DFT results

r2SCAN meta-GGA predicts that MoSi2 (C11b), (112)[1-10] symmetric tilt GB, Mo on Si site (substituting on the most compressed Si site, one antisite atom per 0.82 nm²) (remark: not checked against measurements) has a segregation energy from a substitutional site in bulk MoSi2 (negative if bound) of -0.52 eV.